When ordered Ba₀.₅Sr₀.₅Mg₂N₂ in P-3m1 is calculated with Meep, on r2SCAN with the gap of HSE06, the wire-grid polarizer extinction ratio at 193 nm is 40.0 dB and the wire-grid transmittance T at λ = 193 nm is 26 %. When tetragonal zircon BiVO4 in I41/amd (gap: HSE06, wavelength: 193, period: 100, width: 30, height: 150) is calculated with Meep, on r2SCAN with the gap of HSE06, the wire-grid polarizer extinction ratio at 193 nm is 40.4 dB and the wire-grid transmittance T at λ = 193 nm is 19 %. We ran Meep, on r2SCAN with the gap of HSE06 on GdInWO₆ in Pna2₁ and found that its wire-grid polarizer extinction ratio at 193 nm is 33.8 dB and its wire-grid transmittance T at λ = 193 nm is 28 %. We ran Meep, on r2SCAN on InN in R3m and found that its wire-grid polarizer extinction ratio at 193 nm is 39.4 dB and its wire-grid transmittance T at λ = 193 nm is 29 %. We ran Meep, on r2SCAN on Ni3P in Pnma and found that its wire-grid polarizer extinction ratio at 193 nm is 26.1 dB and its wire-grid transmittance T at λ = 193 nm is 28 %. We ran Meep, on r2SCAN+D4 on Hf₄C₃Cl₂ in P-3m1 and found that its wire-grid polarizer extinction ratio at 193 nm is 37.2 dB and its wire-grid transmittance T at λ = 193 nm is 28 %. When Mg₃PN in Pm-3m is calculated with Meep, on r2SCAN with the gap of HSE06, the wire-grid polarizer extinction ratio at 193 nm is 25.4 dB and the wire-grid transmittance T at λ = 193 nm is 33 %. When r-BN in R3m (gap: G0W0, wavelength: 193, period: 100, width: 30, height: 150) is calculated with Meep, on r2SCAN with the gap of G₀W₀@r2SCAN, the wire-grid polarizer extinction ratio at 193 nm is 0.2 dB and the wire-grid transmittance T at λ = 193 nm is 95 %. We ran Meep, on r2SCAN with the gap of HSE06 on Rb₄Ge₂Sb₂OS₇Br₂ in P1 (gap: HSE06, wavelength: 193, period: 100, width: 30, height: 150) and found that its wire-grid polarizer extinction ratio at 193 nm is 33.8 dB and its wire-grid transmittance T at λ = 193 nm is 28 %. We ran Meep, on r2SCAN with the gap of HSE06 on Y₂SnS₄ in R-3m and found that its wire-grid polarizer extinction ratio at 193 nm is 17.5 dB and its wire-grid transmittance T at λ = 193 nm is 29 %. We ran Meep, on r2SCAN with the gap of HSE06 on Mg19Zn8N18 in R3m and found that its wire-grid polarizer extinction ratio at 193 nm is 35.4 dB and its wire-grid transmittance T at λ = 193 nm is 27 %. We ran Meep, on r2SCAN with the gap of HSE06 on ordered Sr₂AlTa₀.₃₇₅Nb₀.₆₂₅O₆ in R-3m and found that its wire-grid polarizer extinction ratio at 193 nm is 41.3 dB and its wire-grid transmittance T at λ = 193 nm is 26 %. We ran Meep, on r2SCAN with the gap of HSE06 on Ba₁₆ScGa₇Nb₈O₄₈ in Fm-3m and found that its wire-grid polarizer extinction ratio at 193 nm is 41.7 dB and its wire-grid transmittance T at λ = 193 nm is 28 %. When K₈Ba₄Y₄Se₁₁SI₃Br in P2₁/m (gap: HSE06, wavelength: 193, period: 100, width: 30, height: 150) is calculated with Meep, on r2SCAN with the gap of HSE06 (remark: a lower bound), the wire-grid polarizer extinction ratio at 193 nm is 64.4 dB. When CaYZn₄ in Immm is calculated with Meep, on r2SCAN, the wire-grid polarizer extinction ratio at 193 nm is 11.0 dB and the wire-grid transmittance T at λ = 193 nm is 25 %. We ran Meep, on r2SCAN with the gap of HSE06 on perovskite LaRhO₃ and found that its wire-grid polarizer extinction ratio at 193 nm is 39.3 dB and its wire-grid transmittance T at λ = 193 nm is 26 %.